DFT results

crystal, system, functional, remark, result
"slab model of the monoclinic Hf0.5Zr0.5O2 (110) surface (P21/c, free-standing, 3 cation layers)", "Hf and Zr in alternate planes, bare", r²SCAN+rVV10, this method missed its lab check; it may have no barrier to the lower form; only metastable, expansion (+) or contraction (−) of the 1–2 cation layer spacing relative to bulk (numbering starts at the face with the higher vacuum level) -5.9 %; expansion (+) or contraction (−) of the 2–3 cation layer spacing relative to bulk (numbering starts at the face with the higher vacuum level) -4.9 %
"t-HfO2 (100) slab in vacuum (P42/nmc, 8 cation layers)", "indexed on a 3.6 × 3.6 × 5.2 Å cell, with 3 × (O replaced by 2 F) on each face per 37 Å² cell", r²SCAN+rVV10, not checked against measurements; it may have no barrier to the lower form; only metastable, expansion (+) or contraction (−) of the 1–2 cation layer spacing relative to bulk (numbering starts at the face with the higher vacuum level) 10.2 %; expansion (+) or contraction (−) of the 2–3 cation layer spacing relative to bulk (numbering starts at the face with the higher vacuum level) -2.6 %; expansion (+) or contraction (−) of the 3–4 cation layer spacing relative to bulk (numbering starts at the face with the higher vacuum level) 3.1 %; expansion (+) or contraction (−) of the 4–5 cation layer spacing relative to bulk (numbering starts at the face with the higher vacuum level) -1.4 %; expansion (+) or contraction (−) of the 5–6 cation layer spacing relative to bulk (numbering starts at the face with the higher vacuum level) -0.4 %; expansion (+) or contraction (−) of the 6–7 cation layer spacing relative to bulk (numbering starts at the face with the higher vacuum level) 8.9 %
"slab model of the monoclinic ZrO2 (110) surface (P21/c, free-standing, 8 cation layers)", with 1 × (O replaced by 2 F) on each face per 39 Å² cell, r²SCAN+rVV10, not checked against measurements, "interlayer relaxation between cation layers 1 and 2 relative to the bulk (numbered from the surface, averaged over both faces) -6.6 %; interlayer relaxation between cation layers 2 and 3 relative to the bulk (numbered from the surface, averaged over both faces) 2.9 %; interlayer relaxation between cation layers 3 and 4 relative to the bulk (numbered from the surface, averaged over both faces) -1.6 %; interlayer relaxation between cation layers 4 and 5 relative to the bulk (numbered from the surface, averaged over both faces) 1.2 %"